Simulation summary

[r²SCAN] CaPd7 (Fm-3m, no. 225): R(450 nm) = 54 %, R(550 nm) = 60 %, R(633 nm) = 63 %, R(650 nm) = 63 %
[r²SCAN] MgNi2Ge (P63/mmc, no. 194): R(450 nm) = 39 %, R(550 nm) = 58 %, R(633 nm) = 60 %, R(650 nm) = 60 %